At the r2SCAN level, CsRbCu4V2S8 [Pm] shows a formation enthalpy of -1.02 eV atom⁻¹. At the r2SCAN level, Mo3N [P6322] shows a formation enthalpy of -0.21 eV atom⁻¹. At the PET-OMAD-S (machine-learned potential) level, K4Se3S [P3m1] shows a formation enthalpy of -0.92 eV atom⁻¹. According to LDA+SOC, MgAuZn2 [P4/mmm] has a formation enthalpy of -0.27 eV atom⁻¹. According to r2SCAN+SOC, NbTi2Si2 [P4/mbm] has a formation enthalpy of -0.80 eV atom⁻¹. According to r2SCAN+rVV10, SnSc2 [P63/mmc] has a formation enthalpy of -0.63 eV atom⁻¹. At the HSE06 level, In2Au3AgCa2 [P-4m2] shows a formation enthalpy of -0.52 eV atom⁻¹. According to PBEsol, Be2NaRbP2 [P4mm] has a formation enthalpy of -0.41 eV atom⁻¹.